Simulation summary

Task: estimate the r²SCAN+rVV10 result for AlMe3 adsorbed on fluorinated wurtzite ZnO(10-10), with 11.9 F per nm² (non-dissociative adsorption, θ = 0.75 nm⁻²) (remark: not checked against measurements; the surface is metastable, as it has a lower form; a bond of the surface opens).
Answer: adsorption energy (against half a free Al2Me6 molecule) -1.08 eV

Task: estimate the rev-vdW-DF2//r²SCAN+rVV10 result for the reaction InCH3(g) → InCH3* (adsorption of a growth species) on clean GaP(001)-2×4 with mixed dimers (2.36 nm² supercell) (remark: not checked against measurements; a bond of the slab itself opens).
Answer: adsorption energy (negative if bound) -1.43 eV

Task: estimate the r²SCAN+rVV10 result for AlMe2Cl adsorbed on amorphous SiO2 with 2.1 OSiMe3 and 2.1 OH per nm² (non-dissociative adsorption, θ = 0.69 nm⁻²) (remark: not checked against measurements; distant slab atoms move, so it may depend on the cell's size; one small patch, and a learned potential made the glass; the surface is metastable, as it has a lower form).
Answer: adsorption energy (against half a free [AlMe2Cl]2 molecule) -0.64 eV

Task: estimate the HSE06-D3(BJ)//r²SCAN+rVV10 result for the reaction Sb2(g) → Sb2* (adsorption of a growth species) on clean Si(001)-(2×1) with a top layer of Ge (2.36 nm² surface cell) (remark: not checked against measurements).
Answer: adsorption energy (negative if bound) -3.91 eV

Q: What does ωB97M-V//r²SCAN+rVV10 give for AlMe2Cl adsorbed on chlorinated monoclinic HfO2(-111), with 2.3 terminal Cl and 6.9 bridging Cl per nm² (coverage 0.76 per nm², intact) (remark: not checked against measurements)?
A: The adsorption energy (against half a free [AlMe2Cl]2 molecule) is -0.15 eV.

Q: What does RPBE//r²SCAN+rVV10 give for the reaction GaCH3(g) → GaCH3* (adsorption of a growth species) on clean AlN(000-1)-2×2 with Al adatoms (1.00 nm² cell) (remark: not checked against measurements)?
A: The adsorption energy (negative if bound) is -1.67 eV.

Q: What does HSE06-D3//r²SCAN+rVV10 give for AlMe3 adsorbed on GaAs(100)-(2×2), ending in As-S pairs (non-dissociative adsorption, θ = 0.78 nm⁻²) (remark: not checked against measurements; at best metastable, as a reacted form is lower in r2SCAN+rVV10)?
A: The adsorption energy (against half a free Al2Me6 molecule) is -0.60 eV.

Task: estimate the r²SCAN+rVV10 result for AlMe2Cl adsorbed on a free monolayer of h-BN (non-dissociative adsorption, θ = 0.74 nm⁻²) (remark: not checked against measurements).
Answer: adsorption energy (against half a free [AlMe2Cl]2 molecule) 0.11 eV